Simulation summary

formula & system & method & remark & result \\
\hline
clean W(110) & reaction Ru(acac)3 → C15H20O6Ru* + H* (by C-H scission; Ru(acac)3 = tris(acetylacetonato)ruthenium), 1.48 nm² supercell, gas pressure 10 Pa & transition-state theory on r2SCAN+rVV10 & this method missed its lab check on sticking probabilities; a lower path may exist; crowded by its periodic images & log10 of the backward rate constant (s⁻¹) at 250 °C 2.2; log10 of the reactive uptake coefficient at 250 °C 0.0 \\
bare TiN(100) & reaction [C3H5O]* + Ru(tmm)(CO)3 → [C3H5O]Ru(tmm)(CO)2* + CO (Ru(tmm)(CO)3 = tricarbonyl(trimethylenemethane)ruthenium) at a full inhibitor layer of acetone (bound by acetone → C3H5O* + ½ H2; 3.4 per nm²), 1.78 nm² cell & optB88-vdW//r2SCAN+rVV10 & not checked against measurements; a higher saddle may lie on the way; from a constrained structure, not a true saddle; its electronic state is in doubt; the constraint may raise the top; the true top may be higher & activation barrier relative to the adsorbed state 2.80 eV \\
amorphous HfO$_2$ surface with an OH density of 6.7 nm⁻² & reaction O-H* + Hf(NEtMe)4 → O-Hf(NEtMe)3* + HNEtMe (Hf(NEtMe)4 = tetrakis(ethylmethylamido)hafnium), 1.19 nm² supercell, gas pressure 10 Pa & transition-state theory on ωB97M-V//r2SCAN+rVV10 & r2SCAN+rVV10 missed its lab check on sticking probabilities; an upper limit; crowded by its periodic images; includes a rearrangement of the surface; one patch of a glass that a learned potential made & Arrhenius activation energy of the surface reaction starting from the adsorbed state at 250 °C 0.04 eV; log10 of the forward rate constant from the adsorbed state (s⁻¹) at 250 °C 11.9 \\
α-cristobalite SiO2(101) with 4.9 single silanols per nm² & reaction O-[C3H9Si]* + MoCl5 → O-MoCl4* + [C3H9Si]Cl at a full inhibitor layer of (dimethylamino)trimethylsilane (bound by SiMe3(NMe2) + H* → SiC3H9* + C2H7N; 2.5 per nm²), less one molecule per cell,, 1.63 nm² cell & HSE06-D3(BJ)//r2SCAN+rVV10 & not checked against measurements & adsorbed-product state energy with respect to the isolated reactants -0.14 eV; reaction energy including product desorption, relative to the separated reactants -0.38 eV \\